PBEsol ΔSCF on r2SCAN+rVV10 geometries gives a C atom (bonded to H, 2 C and Hf; C-C 1.46 Å, C-Hf 2.42 Å) of intact adsorbed HfCp2Cl2 on hydroxylated monoclinic ZrO2(-111), with 4.5 bridging OH per nm² (coverage 0.75 per nm²) (remark: not checked against measurements; partly dissociated, with a bond stretched by over 18%; at best metastable, as a reacted form is lower; a bond of the surface opens) a core-level C 1s binding-energy shift (relative to C bonded to H, 2 C and Hf in gaseous HfCp2Cl2) of -2.36 eV.
r2SCAN molecular dynamics gives a primary As recoil in AlAs (No. 216) (PKA coordinated by 4 Al, 144-atom supercell, 0 K, recoil direction [-0.2 -1 -0.57], 29° from the direction to a bonded neighbor, impact parameter 1.2 Å with the Al atom 2.1 Å ahead, single trajectory, PKA energy 29.7 eV) a number of surviving Al vacancies of 1, a number of surviving As vacancies of 1, a residual misplaced atom count (interstitial, shifted or anti-site) of 4, a number of atoms that replaced another atom of the same element of 0.00 and a final PKA distance d_final from its starting site of 6.1 angstrom.
PBEsol gives the band of the O-H stretch of hydrogen-bonded OH bonded to Si (one mode per cell) at the reacting site after the step O-SiMe3* + WF6 → O-WF5* + SiMe3F (earlier: SiMe3(NMe2) binds at O-H and loses NMe2 as HNMe2) on α-cristobalite SiO2(101) with 4.9 single silanols per nm² (1.6 nm² cell) (remark: not checked against measurements; the product may have lower forms) an IR intensity per cell from the dynamic dipole normal to the surface of 73 km/mol.
r2SCAN gives Ge3N4 (No. 176) (β-Si3N4 prototype, sheared along [-12-10] on (0001), all other stresses zero) a ρv² of the slowest elastic wave under 24.5% shear strain of 14.6 GPa.
r2SCAN+rVV10 predicts that the band of the Hf-O stretch of O bonded to Hf and Si (mixed with the antisymmetric Hf-O stretch of O bonded to three Hf and Si; one mode per cell) at the reacting site after the step O-H* + Si2Cl6 → O-Si(SiCl3)Cl2* + HCl (SiCl3 = trichlorosilyl) on hydroxylated m-HfO2(-111) with 2.3 terminal and 2.3 bridging OH groups per nm² (simulation cell of 1.3 nm²) (remark: such values missed their lab check in r2SCAN+rVV10; the product may have lower forms) has a harmonic wavenumber of 619 cm⁻¹ and a harmonic frequency of the deuterated isotopologue (D replacing H) of 621 cm⁻¹.
PBEsol predicts that the vacancy–W complex (V_Co–W_Co) in hcp Co (lowest-energy structure on the migration pathway) (remark: the same calculation in RPBE missed its lab check) has a relaxation volume ΔV_rel of 0.2 Å³.
rev-vdW-DF2 predicts that multilayer WS2 (layers: 5, stacking: AbA BaB AcA BaB AbA) (stacking listed bottom to top, anions in uppercase) (remark: not checked against measurements; this method probably binds layers somewhat too strongly) has an interlayer binding energy per unit area per interface of 22.71 meV/Å².
r2SCAN+rVV10 with HSE06 band edges gives a Mn-on-Al substitution (Mn_Al) in ordered AlSb0.75As0.25 (No. 215) (ordered alloy, at the chemical-potential limit that minimizes the defect formation energy, μ_Mn = -0.43 eV and μ_Al = -0.3 eV referenced to the elements) (remark: the defect may not keep this charge in a larger cell; not checked against measurements) a formation energy at the VBM for charge state -2 of 3.79 eV.
r2SCAN-D4//ωB97X-D3(BJ) predicts that the gas-phase ion-pair formation e⁻ + Cu(acac)(C2Me2) → Cu(C2Me2)⁺ + acac⁻ + e⁻ (C2Me2: 2-butyne, acac: acetylacetonato) (remark: not checked against measurements) has a thermochemical onset at 0 K of 7.95 eV.
HSE06 predicts that the F–Ca complex (F_O–Ca_Al) in α-Al2O3 (lowest-energy configuration for each charge state) (remark: not checked against measurements) has a relaxation volume in charge state -2 with the Fermi level at the valence band maximum of 18.1 Å³, a ΔV_rel (q = -2, E_F = E_C) of 1.7 Å³, a sensitivity of the defect formation energy to biaxial tensile strain in the (001) plane, charge state -2, electron chemical potential at the VBM of -744 meV/%, a strain sensitivity of the defect formation energy under [100] uniaxial tensile stress, signed minimum over orientations (q = -2, Fermi level at VBM) of -287 meV/% and a maximum strain derivative of the defect formation energy over orientations, uniaxial tension along [100], charge state -2, Fermi level at the VBM of -244 meV/%.
PBEsol + Landauer transport predicts that substitutional Cu on the Al site at the Σ7(321)[-111] symmetric tilt grain boundary in CsCl-type NiAl (boundary loaded with 3.26 solute atoms per nm²) (remark: the same calculation in r2SCAN missed its lab check on pure metals' clean boundaries; may not be converged) has an impurity-induced excess boundary resistance (resistance × area) of 0.074 fΩ m², a RA product of 0.784 fΩ m², an average electron reflection coefficient of 45.1 % and a Landauer conductance divided by cross-sectional area of 0.5758 ×10¹⁵ S/m².
PBEsol predicts that Pt randomly substituted for Mo in Mo (No. 229) (12.0 defects per 100 lattice sites) has a smallest nearest-neighbour separation between platinum atoms of 2.69 angstrom, a shortest Pt–Mo distance of 2.56 angstrom and a smallest nearest-neighbour separation between molybdenum atoms of 2.50 angstrom.
r2SCAN+rVV10 predicts that polar orthorhombic (Pca21) ZrO2 with Be on 3.12% of the cation sites and compensating vacancies on 1.56% of the O sites ((111) film at 0% biaxial strain, one quasi-random Zr31BeO63 cell, uniform polarization reversal with oxygen crossing the cation planes, through Pbcm) (remark: this method missed its lab check; real films switch at far lower fields) has an ideal coercive field from the steepest point of the switching energy profile, forward of 23.3 MV/cm and an intrinsic coercive field from max. dE/dP along the path, backward switching of 13.3 MV/cm.
r2SCAN+rVV10 + transition-state theory with a kT/h prefactor predicts that a threefold-coordinated Si atom with one dangling bond and three Si neighbours, near the interface between HfSiO4 and Si(001) (0.5 Å into the Si from interface 2, the lower (001) face of Si against HfSiO4, total charge 0, reaction: Si• + HCl → Si-Cl + H) (remark: one path at one site in one model; a route with other bond changes is lower; the released atom ends up bonded, not free; not checked against measurements) has a log10 of the zero-point-energy-corrected forward reaction frequency in Hz (s⁻¹) at 125 °C of 7.8, a log10 of the zero-point-energy-corrected forward reaction frequency in Hz (s⁻¹) at 400 °C of 10.1, a log10(k_rev/s⁻¹) with zero-point energy correction at 125 °C of -8.4 and a log10(k_rev/s⁻¹) with zero-point energy correction at 400 °C of 0.5.
rev-vdW-DF2 gives an ordered monolayer of the phosphonic acid C6H2F5O3P (R-PO(OH)2 → RPO3H* + H*, R = pentafluorophenyl, H* on a surface anion) on bare GaN(10-10) (3.04 molecules per nm², 1 per cell) (remark: this kind of calculation missed its lab check; such tilts were far too large; protons moved, so the layer isn't quite the equation's product) a tail-group tilt (from surface normal) of 35 °.
ωB97M-V//ωB97X-D3(BJ) predicts that the vapor-phase oxidative addition (OA) step Mo(CO)5 + HBr → MoHBr(CO)5 has an Eckart transmission coefficient for the highest-energy transition state at 100 °C of 1, an Eckart transmission coefficient for the highest-energy transition state at 200 °C of 1, an Eckart transmission coefficient for the highest-energy transition state at 300 °C of 1 and an Eckart transmission coefficient for the highest-energy transition state at 400 °C of 1.
r2SCAN+rVV10 gives a shorted capacitor of tetragonal (P4mm) PbZr0.5Ti0.5O3 (001) between O-ended IrO2(101) electrodes (11 cation planes thick, ending in (Zr,Ti)O2, ordered alloy, rutile IrO2 strained to fit the film, abrupt single-domain model, at the interface that the polarization points away from) (remark: not checked against measurements; the electrode is strained by up to 5.9%; an electrode reconstructed; the film reconstructed here) an areal density of Zr(film)–O(electrode) contacts of 3.1 per nm², a smallest interatomic separation between film-side Zr and electrode-side O of 2.13 angstrom, a mean contact distance d(Zr_film–O_electrode) of 2.20 angstrom, an areal density of Ti(film)–Ir(electrode) contacts of 7.3 per nm², a smallest interatomic separation between film-side Ti and electrode-side Ir of 2.84 angstrom and a mean contact distance d(Ti_film–Ir_electrode) of 3.30 angstrom.
HSE06 gives the vacancy–F complex (V_O–F_O) in hexagonal La2O3 (No. 164) (charge -1, spin 1, on the O site with 6 La at a mean 2.73 Å and the O site with 4 La at a mean 2.39 Å, about Cs symmetry, nucleus: La with 6 O at 2.41 to 3.04 Å, with the most spin) (remark: hardly checked against measurements for such a metal; the orbital term is left out, and may be large; the isotropic part lacks core polarization) a lanthanum-139 principal hyperfine constant closest to zero of 139 MHz, a principal ¹³⁹La hyperfine coupling of second-largest magnitude of 146 MHz and a ¹³⁹La A-tensor principal component (largest in magnitude) of 162 MHz.
HSE06 gives the S–O complex (S_As–O_As) in zinc blende GaAs (No. 216) (charge +1, spin 1/2, about Cs symmetry, nucleus: Ga with 4 As at 2.45 Å, 4.08 Å from the atom with the most spin, mean of 2 alike) (remark: this charge is never the stable one) an atomic spin population (Voronoi partitioning) of 0.025 electrons, a s-projected spin magnetization within the atom's PAW sphere of 0.005 electrons, a p-orbital spin population in the atom's PAW sphere of 0.012 electrons and an integrated d spin density inside the atomic PAW sphere of 0.004 electrons.
r2SCAN on r2SCAN+rVV10 geometries gives an O atom (bonded to H and C; donating an H bond to N) of intact adsorbed hexafluoroacetylacetone (enol) on clean (10-10) surface of AlN (surface coverage 1.08 nm⁻²) (remark: at best metastable, as a reacted form is lower) a Bader effective charge of oxygen in the ground state of -1.21 e, an atoms-in-molecules (AIM) charge on O with the core vacancy present and its charge counted of -0.73 e and a core-hole-induced increase in the adsorbate's Bader electron count (overestimates CT) of 0.31.
HSE06 gives a Fe-on-C substitution (Fe_C) in 4H-SiC (4H polytype, quasi-cubic (k) C site, q = +1, 1 unpaired electron, Fe relaxed off-site into an interstitial-plus-vacancy-like configuration) (remark: from a small supercell, whose images affect the defect strongly) a shortest Fe–C distance among the neighbors of Fe and of its initial site of 2.19 angstrom, a radial force constant for the shortest Fe–C contact (counting C atoms neighbouring Fe or its unrelaxed site) of 4.2 eV/Å², a Fe–C distance for the 2nd nearest C atom among the neighbors of Fe and of its initial site of 2.25 angstrom, a Fe–C stretching force constant for the 2nd nearest C atom among the neighbors of Fe and of its initial site of 2.8 eV/Å², a d(Fe–C) for the 3rd closest C neighboring Fe or its starting site of 2.37 angstrom and a stretching constant k(Fe–C) for the 3rd nearest C among atoms neighboring Fe or its starting site of 1.4 eV/Å².
PBE0-D3(BJ)//ωB97X-D3(BJ) gives the gas-phase abstraction Rh(C2H4)2(acac) + NH2 → Rh(CH3C(O)CHC(CH2)O)(C2H4)2 + NH3 (acac: acetylacetonate) (remark: the same calculation in ωB97M-V missed its lab check on transition metals' reaction enthalpies) an enthalpy of reaction at 298 K of -55.3 kJ mol⁻¹.
PBE0-D3(BJ)//ωB97X-D3(BJ) predicts that the product complex of the gas-phase protolysis Hf(N(CH3)2)3Cp + HCOOH → Hf(N(CH3)2)3(HCOO) + CpH (singlet) (remark: not checked against measurements) has a 298 K enthalpy referenced to the isolated reactants of -50.3 kJ mol⁻¹.
LAK on r2SCAN geometries predicts that a Zn atom (bonded to 4 O; 2.75 Å from the defect) at interstitial H (charge -1; as H on metal; nearest metals Zn at 1.7 Å, Ga at 1.7 Å, Ga at 2.7 Å, Zn at 2.8 Å and Zn at 3.1 Å) in amorphous Ga-Zn oxide (Ga:Zn = 1:2) (remark: such values missed their lab check; a learned potential made the glass; usually not the lowest form at this charge) has a zinc-67 quadrupolar coupling C_Q of -20.1 MHz.